{"compound": "K2LaBiO4", "space_group": "P2/m", "method": "r2SCAN meta-GGA", "formation energy [eV/atom]": -2.14}
{"compound": "hexagonal GeLiN", "space_group": "P63mc", "method": "r²SCAN+rVV10", "electron effective mass [m_e]": 0.52}
{"compound": "Mg(CH2N5)2·4H2O", "space_group": "P-1", "method": "r²SCAN+rVV10", "electron mass (at 20° from the normal to the ab plane) [m_e]": 2.5, "electron mass (at 12° from [110]) [m_e]": 5.1, "electron mass (at 11° from [1−1−1]) [m_e]": 12}
{"compound": "orthorhombic Cd3Pb3Th2", "space_group": "Pmmm", "method": "r2SCAN meta-GGA", "states at the Fermi level per eV per atom of its element (Th 6d)": 0.73, "states at the Fermi level per eV per atom of its element (Th 5f)": 0.45, "states at the Fermi level per eV per atom of its element (Cd 4d)": 0.009, "states at the Fermi level per eV per atom of its element (Pb 6s)": 0.036, "states at the Fermi level per eV per atom of its element (Pb 6p)": 0.36}
{"compound": "tetragonal Cl5Rb4Tl", "space_group": "I4/m", "method": "r²SCAN+rVV10", "volume [Å³/atom]": 34.4}
{"compound": "tetragonal Cl4I2NpTl2", "space_group": "I4/mmm", "method": "r²SCAN+U", "electrons per atom (filled shells, Tl 6s)": 2.0, "band centre from the valence band top (filled shells, Tl 6s) [eV]": -3.94, "electrons per atom (filled shells, Tl 6p)": 0.6, "electrons per atom (filled shells, Np 6d)": 2.2, "electrons per atom (filled shells, Np 5f)": 3.8, "band centre from the valence band top (filled shells, Np 5f) [eV]": -1.05}
{"compound": "monoclinic K2O3Pu", "space_group": "C2/m", "method": "r²SCAN+U", "calculated band gap [eV]": 1.49}
{"compound": "monoclinic NH4HCO2", "space_group": "Pc", "method": "r²SCAN+rVV10", "distance to the next valence band [eV]": 0.07}
{"compound": "CsRb(BH4)2", "space_group": "R-3m", "method": "r²SCAN shifted to the HSE06 gap", "refractive index at long wavelengths": 1.51, "electronic permittivity": 2.29, "refractive index at 589 nm": 1.53, "birefringence at long wavelengths": 0.002, "birefringence at 589 nm": 0.002, "Abbe number": 50}
{"compound": "rhombohedral B2CPu", "space_group": "R-3m", "method": "r2SCAN meta-GGA", "magnetisation [T]": 0.44, "spin polarisation at Fermi level [%]": 34}
{"compound": "monoclinic Ba2S7Si2Zn", "space_group": "C2/c", "method": "r²SCAN+rVV10", "bulk over shear modulus": 2.16, "longitudinal sound speed [km/s]": 4.57, "transverse sound speed [km/s]": 2.44, "mean sound speed [km/s]": 2.73, "Debye temperature [K]": 278, "minimum lattice thermal conductivity [W/(m K)]": 0.61}
{"compound": "monoclinic nickel(II) selenite", "space_group": "C2/m", "method": "r²SCAN+U+rVV10", "hole density of states mass [m_e]": 9.1, "effective density of valence states at 300 K [per cm³]": 6.9e+20, "distance to the next valence band of its spin [eV]": 0.28}
{"compound": "hexagonal MnSn", "space_group": "P6/mmm", "method": "r2SCAN meta-GGA", "bulk modulus [GPa]": 63}
{"compound": "monoclinic NpS4Zr", "space_group": "C2/m", "method": "r²SCAN+rVV10 shifted to the HSE06 gap", "refractive index at 589 nm (nearly perpendicular to the bc plane)": 2.54, "refractive index at 589 nm (along b)": 2.94, "refractive index at 589 nm (at 3° from c)": 3.03}
{"compound": "tetragonal H4KNaPd", "space_group": "I-4m2", "method": "HSE06 hybrid DFT", "calculated band gap [eV]": 3.53}
{"compound": "orthorhombic IrTi2V", "space_group": "Ama2", "method": "r2SCAN meta-GGA", "density [g/cm³]": 9.45}
{"compound": "RbAu2PS4", "space_group": "I222", "method": "r²SCAN+rVV10", "field gradient Vzz (S) [×10²¹ V/m²]": 17.6, "field gradient's asymmetry (S)": 0.88, "quadrupole coupling size (S) [MHz]": 29.6, "highest NQR line (S) [MHz]": 16.6}
{"compound": "tetragonal AuSn3Te2", "space_group": "I4/mmm", "method": "r²SCAN+rVV10", "wavelength (dip in reflectance) [nm]": 630, "reflectance (dip in reflectance) [%]": 66}
{"compound": "rhombohedral Br8KRb4Tl3", "space_group": "R-3m", "method": "r²SCAN+rVV10", "energy above hull [meV/atom]": 18, "cohesive energy [eV/atom]": 3.03, "density [g/cm³]": 4.47, "formation energy with spin-orbit coupling [eV/atom]": -1.546}
{"compound": "Hf4CuGaC2", "space_group": "P-6m2", "method": "r2SCAN meta-GGA", "states at the Fermi level [per eV per atom]": 0.50}
{"compound": "monoclinic CdNp3Rb2S8", "space_group": "Cm", "method": "r²SCAN+rVV10", "magnetic moment [μB/atom]": 0.00}
{"compound": "rhombohedral CaPt7Si2Sr2", "space_group": "R-3m", "method": "r2SCAN meta-GGA", "field gradient Vzz (Sr) [×10²¹ V/m²]": -0.25, "field gradient's asymmetry (Sr)": 0.00, "quadrupole coupling size (Sr) [MHz]": 1.86, "highest NQR line (Sr) [MHz]": 0.310, "field gradient Vzz (Ca) [×10²¹ V/m²]": 1.65, "field gradient's asymmetry (Ca)": 0.00}
{"compound": "orthorhombic S2Sb2Se", "space_group": "Pnma", "method": "r²SCAN+rVV10", "density [g/cm³]": 4.57}
{"compound": "monoclinic BiSc4SeTe2", "space_group": "P2/m", "method": "r2SCAN meta-GGA", "interband ε2 (0.5 eV)": 18, "interband ε2 (0.75 eV)": 19, "interband ε2 (1 eV)": 18, "interband ε2 (1.25 eV)": 12, "interband ε2 (1.5 eV)": 11, "interband ε2 (2 eV)": 7.9}